DFT results

Compound  Symmetry  System  Functional  Result
WRu3  I4/mmm  -  SCAN+rVV10  near-Fermi-level density of states (DOS, window half-width ≈ 0.2 eV) 0.773 states/eV per atom; ⟨vF⟩ 5.237 10⁵ m/s
CaIrPtSi2  I-4m2  -  DFT (PBEsol)  near-Fermi-level density of states (DOS, window half-width ≈ 0.2 eV) 0.357 states/eV per atom; G_VRH 85.64 GPa; Hill-averaged Young's modulus 216.0 GPa; elastic modulus C11 248.9 GPa; elastic modulus C12 107.8 GPa; elastic modulus C13 99.40 GPa
Ga2AlPSb2  P3m1  -0.75% uniaxial strain along [1-100]  r²SCAN+SOC  near-Fermi-level density of states (DOS, window half-width ≈ 0.2 eV) 0.023 states/eV per atom
Hf2S  P63/mmc  +2.4% uniaxial strain along [11-20], other dimensions held  DFT (PBEsol)  near-Fermi-level density of states (DOS, window half-width ≈ 0.2 eV) 0.433 states/eV per atom; elastic strain energy 6.671 meV/atom; applied uniaxial stress (σ > 0 for tension) 4.727 GPa
CdLaCuGa2  I-4m2  -  SOGGA11  near-Fermi-level density of states (DOS, window half-width ≈ 0.2 eV) 0.422 states/eV per atom
Cu2PbTe3  Imm2  -  DFT (PBEsol)  near-Fermi-level density of states (DOS, window half-width ≈ 0.2 eV) 0.554 states/eV per atom
ScTiRh  P4/nmm  -  DFT (r2SCAN)  near-Fermi-level density of states (DOS, window half-width ≈ 0.2 eV) 0.744 states/eV per atom; direction-averaged Drude plasma frequency 2.431 eV; ħω_p,ab 2.577 eV; ħω_p,c 2.110 eV; (ρλ)_avg over directions 18.70 10⁻¹⁶ Ω m²; ab-plane ρ × λ 16.52 10⁻¹⁶ Ω m²
Ti2ZnGa  P4/mmm  -  DFT (r2SCAN)  near-Fermi-level density of states (DOS, window half-width ≈ 0.2 eV) 0.828 states/eV per atom; ⟨vF⟩ 3.212 10⁵ m/s; direction-averaged Drude plasma frequency 4.285 eV; ħω_p,ab 4.637 eV; ħω_p,c 3.475 eV; (ρλ)_avg over directions 10.35 10⁻¹⁶ Ω m²
full-Heusler VRu2Ga  -  -  rSCAN  near-Fermi-level density of states (DOS, window half-width ≈ 0.2 eV) 0.143 states/eV per atom
HfZrSe2Te2  Cm  -  optPBE-vdW  near-Fermi-level density of states (DOS, window half-width ≈ 0.2 eV) 0.190 states/eV per atom
ZrNbMo4  P-3m1  -  rev-vdW-DF2  near-Fermi-level density of states (DOS, window half-width ≈ 0.2 eV) 0.649 states/eV per atom
Mn2P  I4/mcm  -  hybrid DFT (HSE06)  near-Fermi-level density of states (DOS, window half-width ≈ 0.2 eV) 0.648 states/eV per atom
LaYPt2  Amm2  -0.8% biaxial strain in the (001) plane  r²SCAN+SOC  near-Fermi-level density of states (DOS, window half-width ≈ 0.2 eV) 0.653 states/eV per atom; ⟨vF⟩ 4.533 10⁵ m/s; elastic strain energy 1.260 meV/atom; mean in-plane stress σ∥ (positive = tensile) -1.059 GPa
SrLaAuIn  F-43m  -  r²SCAN-L  near-Fermi-level density of states (DOS, window half-width ≈ 0.2 eV) 0.759 states/eV per atom; ⟨vF⟩ 4.118 10⁵ m/s
HfV4Mo3  P4/mmm  -  optB88-vdW  near-Fermi-level density of states (DOS, window half-width ≈ 0.2 eV) 1.235 states/eV per atom
TaVMo2  C2/m  -  r²SCAN+D3(BJ)-ATM+SOC  near-Fermi-level density of states (DOS, window half-width ≈ 0.2 eV) 0.811 states/eV per atom; ⟨vF⟩ 5.322 10⁵ m/s
TaW5  Cmmm  -3.6% uniaxial strain along [001], other dimensions held  r²SCAN+D3(BJ)  near-Fermi-level density of states (DOS, window half-width ≈ 0.2 eV) 0.332 states/eV per atom; elastic strain energy 34.73 meV/atom; applied uniaxial stress (σ > 0 for tension) -20.20 GPa
CaCuSi3  I4mm  -  r²SCAN+SOC  near-Fermi-level density of states (DOS, window half-width ≈ 0.2 eV) 0.187 states/eV per atom
Hf2TiSe4Te2  P3m1  -  rVV10  near-Fermi-level density of states (DOS, window half-width ≈ 0.2 eV) 0.283 states/eV per atom
GePb5C2  R3m  -  DFT (r2SCAN)  near-Fermi-level density of states (DOS, window half-width ≈ 0.2 eV) 0.284 states/eV per atom
Zr2ZnC  P63/mmc  -  MS2  near-Fermi-level density of states (DOS, window half-width ≈ 0.2 eV) 0.747 states/eV per atom
MgRhPdZn  F-43m  -  DFT (LDA)  near-Fermi-level density of states (DOS, window half-width ≈ 0.2 eV) 0.308 states/eV per atom; ⟨vF⟩ 6.609 10⁵ m/s
YZr2Ni2  I4/mmm  on the lattice of YTa2Ni2  DFT (PBEsol)  near-Fermi-level density of states (DOS, window half-width ≈ 0.2 eV) 1.257 states/eV per atom
BaMgPd2Zn2  P-3m1  -  DFT (LDA)  near-Fermi-level density of states (DOS, window half-width ≈ 0.2 eV) 0.412 states/eV per atom